formula, space group, method, remark, alloy formation enthalpy from the R-3m parent compounds Sc4Ni3In and Sc4Ni3Sn [meV/atom]
Sc-Ni-In-Sn compound Sc8Ni6InSn, P2/m, HSEsol+SOC, doubtful: the cell and its end members may not have kept one structure, -1.074